Calculated properties

When an extra Sb atom in amorphous AlN (charge +2, Fermi level at mid-gap, mean over cells' lowest sites) is calculated with r2SCAN+rVV10 on r2SCAN geometries (remark: not checked against measurements; a learned potential made the glass; the glass settled further in some cells), the solution energy referenced to bulk Sb is 3.35 eV and the solution energy relative to a free Sb atom is 0.56 eV.
When the aqueous cleavage of the Sn-O bond of Sn(CH3)(OH)2-OSn(OH)2CH3 (a cluster model of a tin-oxo resist) by two HF (3 further explicit waters, etchant at 1 mol/L, its parts already together, a path on which the metal first binds the new group) is calculated with r2SCAN-D4/SMD//B3LYP-D4 (remark: this method missed its lab check; includes the metal's uptake of water; the metal may hold too few waters; forms with a further bridge, which can be much lower, were left out), the Gibbs energy of activation for TS1 measured from the separated reactants (Sn-F formation and H transfer, 25 °C) is -24.5 kJ/mol, the ΔG of the first intermediate (bond unbroken, new non-aqua ligand on the metal) vs. separated reactants at 25 °C is -74.7 kJ/mol, the free energy of the Sn–F bond-forming/H-transfer transition state TS2 at 25 °C relative to the reactants at infinite separation is -57.5 kJ/mol, the G(INT2) − G(separated reactants) at 25 °C (bond intact, new non-aqua ligand on the metal) is -96.7 kJ/mol and the ΔG‡ for Sn-O bond cleavage via TS3 measured from the separated reactants at 25 °C is -59.7 kJ/mol.
We ran DD-r2SCAN on Zn on Y's site in cubic Y2O3 in Ia-3 (on the Y site with 6 O neighbours at a mean 2.28 Å, net spin 2 μB at charge +1 and 1 μB at charge 0) (remark: the same atoms are lower as another defect; such values missed their lab check) and found that its relaxation energy in charge state +1, from the equilibrium geometry of charge state 0 is 1.20 eV, its Huang-Rhys parameter for charge state +1, from the relaxed geometry of charge state 0 is 33, its effective phonon energy ħΩ in charge state +1, along the +1/0 configuration coordinate is 31 meV, its relaxation energy in charge state 0, from the equilibrium geometry of charge state +1 is 1.35 eV, its Huang-Rhys parameter for charge state 0, from the relaxed geometry of charge state +1 is 36 and its effective phonon energy ħΩ in charge state 0, along the +1/0 configuration coordinate is 33 meV.
We ran LAK on r2SCAN geometries on an O atom (bonded to 3 Ga; 2.84 Å from the defect) (the lower in coupling of 2 such) at an O vacancy with two H 3.9 and 4.1 Å away (charge 0; as two H on metals; the missing O was bonded to 3 Ga; the metals nearest to the vacant site are Ga at 2.1 Å, Ga at 2.1 Å, Ga at 2.8 Å, Ga at 2.9 Å and Ga at 2.9 Å) in amorphous In-Ga oxide (In:Ga = 1:5) (remark: such values missed their lab check; a learned potential made the glass; includes a lasting rearrangement of the glass) and found that its ¹⁷O quadrupole coupling C_Q (eQV_zz/h) is 4.46 MHz.
We ran r2SCAN ΔSCF on r2SCAN+rVV10 geometries on a Sb atom (in C4H9O2Sb; bonded to 2 O, and to O of the surface) of the adsorbed product of the step O-Sb(OEt)2* + H → O-Sb(OEt)(OCHMe)* + H2 (earlier: Sb(OEt)3 binds at O-H and loses OEt as EtOH) on (101) surface of α-cristobalite SiO₂ with a single-silanol density of 4.9 nm⁻² (coverage 0.61 per nm²) (remark: not checked against measurements; the product may have lower forms; less sure, as electrons probably drifted into a level that the hole pulls down) and found that its core-level Sb 3d5/2 binding-energy shift (relative to Sb bonded to 3 O in gaseous Sb(OEt)3) is 0.16 eV and its final-state (screening) part of the Sb 3d5/2 shift (relative to Sb bonded to 3 O in gaseous Sb(OEt)3) is -0.77 eV.
When a Ga atom (bonded to 5 O; 3.73 Å from the defect) at an O vacancy holding one H (charge -1; as H on metal; the missing O was bonded to 2 In, 1 Ga and 1 Zn; nearest metals In at 1.7 Å, Zn at 2.2 Å, Ga at 2.3 Å, In at 3.1 Å and Ga at 3.4 Å) in amorphous In-Ga-Zn oxide (In:Ga:Zn = 2:3:1) is calculated with DFT (r2SCAN) (remark: not checked against measurements; a learned potential made the glass; it may ionize in a larger cell; metals trap two of the electrons, and in HSE06 such forms are almost never as stable as charge +1; without the cell's charged background, about 0.2 eV higher per unit of positive charge; with the core hole its sign may differ), the ΔE_B(Ga 1s, initial state) with respect to the pristine-film Ga average is -0.04 eV and the initial-state Ga 1s core-level binding energy shift relative to the same atom in the defect-free structure is 0.02 eV.
We ran DD-PBE0 on HSE06 geometries on the Mg_Zr–Ge_Zr pair in monoclinic ZrO₂ (charge -1, spin 1/2, about C1 symmetry, nucleus: Zr with 7 O at 2.04 to 2.29 Å, 6.69 Å from the atom with the most spin) (remark: this charge is never the stable one) and found that its quadrupole interaction constant eQV_zz/h for zirconium-91 is -24.5 MHz and its site spin magnetisation (Voronoi-cell integration) is 0.000 electrons.
We ran r2SCAN+rVV10 on the reaction Ge-O + HBr → Ge-Br + H-O of one molecule with one Ge-O bond in GeO₂ in non-crystalline form (at one 1.74 Å bond picked for a low product, with the attacked Ge bonded to 4 O, and the leaving O to 2 Ge at an angle of 136° to the bond) (remark: not checked against measurements; a learned potential made the glass) and found that its initial-state energy (molecule next to the bond) referenced to the free gas and the bare glass is -0.44 eV.
When an O atom (bonded to 2 In and 2 Zn; 2.93 Å from the defect) at an O vacancy (charge +2; the missing O was bonded to 2 In and 1 Zn; nearest metals Zn at 2.2 Å, In at 2.3 Å, In at 2.4 Å, Zn at 2.7 Å and In at 3.0 Å) in amorphous multicomponent oxide with In, Ga and Zn cations in a mole ratio of 3:1:2 is calculated with LAK on r2SCAN geometries (remark: such values missed their lab check; a learned potential made the glass; includes a lasting rearrangement of the glass), the ¹⁷O quadrupole coupling C_Q (eQV_zz/h) is 2.17 MHz.
We ran DFT-PBEsol on polar orthorhombic (Pca21) HfO₂ with La on 6.25% of the cation sites and Ta on 6.25% of the cation sites ((001) film at -2% biaxial strain, one quasi-random Hf28La2Ta2O64 cell, uniform polarization reversal with the polar and spacer layers swapping roles) (remark: the same calculation in r2SCAN+rVV10 missed its lab check; real films switch at far lower fields) and found that its forward intrinsic coercive field (maximum-slope estimate from the switching path) is 14.2 MV/cm and its ideal coercive field from the steepest point of the switching energy profile, backward is 15.2 MV/cm.
When the gas-phase dissociation LaEt2(NH2) → LaEt(NH2) + C2H5 is calculated with CCSD(T)//ωB97X-D3(BJ) (remark: not checked against measurements), the bond dissociation energy at 0 K is 2.56 eV.
We ran HISS on a C dangling bond (backed by three Si) with added OH near the interface of Al2O3 on 4H-SiC(0001) (1.1 Å into the 4H-SiC from interface 2, the C face, (000-1), of 4H-SiC against Al2O3) (remark: one site in one model; one charge is only metastable; a lower structure may be missing; the passivant also bonds to other atoms; the passivant doesn't stay bonded at the defect; the defect moves or rebonds away from this site; its depth differs with its charge; the same calculation in HSE06 missed its lab check) and found that its trap energy E_T − E_V for the +2/+1 transition, with E_V of 4H-SiC is -0.20 eV.
When a Si vacancy with added 2 H near the interface of pseudomorphic Si0.75Ge0.25 on Si(001) (3.4 Å into the Si0.75Ge0.25 from interface 1) is calculated with hybrid DFT (HSE06) (remark: one site in one model; a nearby site is lower; a lower state of another sort isn't counted; not checked against measurements), the binding energy (positive if bound) relative to 2 separate atoms of interstitial H 8.3 Å into the Si0.75Ge0.25 (Fermi level at the VBM of Si0.75Ge0.25) is 3.66 eV.
We ran DFT (r2SCAN) on wurtzite AlN with Mg and Hf substituting for 25% and 25% of all cations, respectively, and occupying entire [0001] cation columns (stress-free, Al24Mg12Hf12N48 cell, uniform polarization reversal through the layered hexagonal structure) (remark: not checked against measurements) and found that its polarization reversal barrier is 60.5 meV per formula unit, its reaction energy of polarization switching, E_final − E_initial, without dopant rearrangement is -1.5 meV per formula unit and its switched charge density along c divided by two (P_s) is 93.7 μC cm⁻².
We ran PBE0-D3(BJ)/SMD//B3LYP-D4 on the aqueous cleavage of the Si-H bond of SiH2(NH2)-H (a cluster model of hydrogen-rich nitride or polysilazane) by water (3 further explicit waters, in pure water, associative path) (remark: this method missed its lab check; probably overstates the barrier, as another protonated group would leave first) and found that its Gibbs free energy barrier at 25 °C (largest rise from the reactants or any preceding minimum) is 90.6 kJ/mol and its log10 of the pseudo-first-order Eyring rate constant per bond in s⁻¹ at 25 °C in pure water is -3.1.
When Ga on Hf's site next to W on Hf's site in HfZrO4 in Pc (polar orthorhombic phase, Hf and Zr in alternate (001) planes, charge -2, spin 3/2, about C1 symmetry, nucleus: O with 2 Zr at 2.11 to 2.23 Å, 1 W at 2.19 Å and 1 Hf at 2.26 Å, 2.19 Å from the atom with the most spin) is calculated with r2SCAN on HSE06 geometries (remark: in a test radical the isotropic part was over 25% off the all-electron value), the isotropic ¹⁷O hyperfine constant A_iso is -6.37 MHz and the anisotropic ¹⁷O hyperfine coupling constant b (A∥ = a + 2b) is 1.48 MHz.
We ran hybrid DFT (HSE06) on interstitial Fe (Feᵢ) diffusion in theta-Al₂O₃ (path: the lowest for long-range travel along one line, charge +1) (remark: the supercell may bias an open shell's anisotropy; not checked against measurements) and found that its rate of change of the diffusion barrier with equibiaxial tensile strain in the (001) plane is 7 meV/% and its dE_m/dε (uniaxial stress ∥ [100], tensile ε > 0) is -8 meV/%.
When the Hᵢ–Bi_Ge pair in Ge (at the measured lattice, charge 0, atom: Ge with 1 H at 1.59 Å, 3 Ge at 2.42 Å and 1 Bi at 3.02 Å, 1.6 Å from the defect) is calculated with r2SCAN ΔSCF (remark: such values missed their lab check; one k-point can split like atoms by about 0.3 eV), the Ge 2p core-level shift (CLS) referenced to the ideal bulk crystal is -0.18 eV, the initial-state component of the germanium 2p XPS chemical shift, referenced to the defect-free host is -0.22 eV and the core-hole screening component of the germanium 2p XPS chemical shift vs. the defect-free crystal is 0.04 eV.
We ran DFT (r2SCAN) on the Ir_C defect in Si₂CN₄ in Aea2 (remark: the spin is unsure) and found that its number of unpaired spins in charge state +2 is 1, its number of unpaired spins in charge state +1 is 0.0, its number of unpaired spins in charge state 0 is 1, its number of unpaired spins in charge state -1 is 0.0, its number of unpaired spins in charge state -2 is 1 and its number of unpaired spins in charge state -4 is 1.
When heavily carbon-doped GaP (F-43m, 1.5×10²¹ dopant atoms/cm³ on 6.25% of the phosphorus sites) (periodic array of neutral dopants, at the undoped r2SCAN lattice, no spin-orbit coupling) is calculated with TASK on r2SCAN geometries (remark: the same calculation in HSE06 missed its lab check), the theoretical change in E_g with doping (host-like valence edge to host-like conduction edge) is 0.008 eV.
When an N atom (bonded to O and Co, and to 2 Cu of the surface) of intact adsorbed Co(CO)3(NO) on bare Cu(111) (coverage 1.14 per nm²) is calculated with r2SCAN on r2SCAN+rVV10 geometries, the ground-state Bader charge of N is -0.30 e, the Bader atomic charge q(N) in the core-hole final state, hole charge counted is -0.60 e and the ΔN_Bader of the adsorbate (core-hole state minus ground state, overestimates charge transfer) is 1.10.
When the reaction Ni(Me-amd)2* → Ni(Me-amd)* + Me-amd* on Al-terminated Ni2Al3(10-11) (Me-amd: N,N'-dimethylacetamidinate) is calculated with harmonic transition-state theory on RPBE//rev-vdW-DF2 (remark: no saddle, as the path falls straight to the products), the base-10 logarithm of the forward reaction rate constant in s⁻¹ at 200 °C is 11.7, the base-10 logarithm of the forward reaction rate constant in s⁻¹ at 300 °C is 11.8, the base-10 logarithm of the forward reaction rate constant in s⁻¹ at 400 °C is 12.0, the log10 of the reverse rate coefficient in s⁻¹ per surface site at 300 °C, for unit coverages of the reacting species is -1.6 and the log10 of the reactive sticking probability at 300 °C is 0.0.
When the Au_Al defect in AlSb is calculated with hybrid DFT (HSE06) (remark: may be too deep), the 0–0 transition energy for electron capture starting from charge state -1 is 0.92 eV, the lattice relaxation energy for electron capture by the -1 charge state is 0.13 eV, the ⟨ħω⟩ (e⁻ capture, initial q = -1) is 32 meV, the S (Huang–Rhys, lower bound) for e⁻ capture at q = -1 is 4.1, the classical barrier for nonradiative electron capture in the -1 charge state is 1.18 eV and the emission maximum assuming radiative electron capture by a center of charge -1 is 0.79 eV.
When I migration by the interstitial mechanism in Ti2N in P42/mnm (at the highest saddle for diffusion in three dimensions, I next to 7 Ti and 3 N, host Ti/N displaced off the lattice sites) is calculated with DFT (r2SCAN), the smallest ħω of the three localized I modes in a rigid host lattice is 18 meV, the second-lowest of the three local vibrational mode energies of I (host atoms fixed) is 25 meV and the highest I vibrational frequency ħω in the rigid-lattice approximation is 32 meV.
We ran HISS + one-dimensional multiphonon theory with HSE06 coupling on the Oᵢ–Hᵢ pair in 4H-SiC (net spin 1 μB at charge 0 and 0 μB at charge -1, in a metastable form at charge 0) (remark: one charge is never the lowest (negative U); other routes probably dominate; such values missed their lab check badly, and real capture can be far faster) and found that its direct NMP electron capture cross section, 300 K, charge state 0 is 4e-21 cm² and its direct multiphonon hole capture cross-section at 300 K, charge state -1 is 7.1e-15 cm².
When Pb on Hf's site in monoclinic HfO2 in P21/c (charge +1, spin 1/2, about C1 symmetry, nucleus: O with 3 Hf at 2.04 to 2.16 Å, 2.66 Å from the atom with the most spin) is calculated with PBEsol on HSE06 geometries, the isotropic ¹⁷O hyperfine constant A_iso is -6.97 MHz, the anisotropic ¹⁷O hyperfine coupling constant b (A∥ = a + 2b) is -13.6 MHz and the site spin magnetisation (Voronoi-cell integration) is 0.087 electrons.
When the step Mo(C₆H₆)₂* → Mo(cyclo[CCHCHCHCHCH])(C₆H₆)* + H* on Mo(110) at a CO precoverage of 9.1 × 10¹⁴ cm⁻² (1.75 nm² cell) is calculated with harmonic transition-state theory on optB88-vdW//rev-vdW-DF2 (remark: the same calculation in rev-vdW-DF2 missed its lab check on clean surfaces' barriers; the program warned about an electronic state; the barrier may be too low, as DFT didn't follow the whole path; DFT didn't follow the whole path; may be too fast, as any rise to the separated fragments isn't counted), the base-10 logarithm of the forward reaction rate constant in s⁻¹ at 200 °C is 6.4, the base-10 logarithm of the forward reaction rate constant in s⁻¹ at 300 °C is 7.5 and the base-10 logarithm of the forward reaction rate constant in s⁻¹ at 400 °C is 8.3.
When an O atom (bonded to 3 Ga; 3.20 Å from the defect) at an O vacancy holding two H (charge 0; as two H on metals; the missing O was bonded to 3 Ga; nearest metals Ga at 1.7 Å, Ga at 2.1 Å, Ga at 2.9 Å, Ga at 3.2 Å and Ga at 3.5 Å) in am-Ga₂O₃ is calculated with DFT (r2SCAN) (remark: not checked against measurements; a learned potential made the glass; with the core hole its sign may differ), the ΔE_B(O 1s, initial state) with respect to the pristine-film O average is 0.24 eV and the initial-state O 1s core-level binding energy shift relative to the same atom in the defect-free structure is 0.23 eV.
We ran ωB97M-V/SMD//B3LYP-D4 on the intermediate in the aqueous cleavage of the Si-O bond of SiH2(SiH3)-OH (a cluster model of silicon) by water (helped by H3PO4) (3 further explicit waters, etchant at 1 mol/L, associative path; at this point: adduct) and found that its WBI of the Si–O bond to the leaving group is 0.43, its intrinsic atomic orbital partial charge on the central silicon atom is 0.80 e and its q_IAO(leaving O) is -0.72 e.
We ran DFT (r2SCAN) on C diffusion along the coincidence interface of Cu(111) with Ta-terminated WC-type TaN(0001) (matched at 4:3 surface cells, rotated by 30°, TaN strained by -0.6% and -0.6%) (remark: this method missed its lab check; an idealized interface) and found that its energy penalty for substitutional occupancy by C relative to its most stable state there is 0.62 eV.
When an H atom (of a hydroxyl; nearest O at 0.969 and 2.42 Å; its O has Ga at 1.90 Å (which has 4 O), Ga at 1.90 Å (4 O)) at interstitial H (charge +1; as a hydroxyl; nearest metals Ga at 2.5 Å, Ga at 2.5 Å, Ga at 2.8 Å, Zn at 3.1 Å and Zn at 3.3 Å) in amorphous Ga-Zn oxide (Ga:Zn = 5:1) is calculated with HSE06 on r2SCAN geometries (remark: such values missed their lab check, which had only other elements; a learned potential made the glass), the ²H quadrupolar coupling constant (C_Q) is 0.285 MHz and the quadrupolar asymmetry is 0.09.
We ran ωB97X-D3(BJ) on the gas-phase proton-transfer reaction BBr(OH)₂ + H₂O → B(OH)₃ + HBr and found that its S(products) − S(reactants) at 298 K and 1 bar is -13.6 J/(mol K) and its reaction zero-point energy change ΔE_ZPE is -2.5 kJ/mol.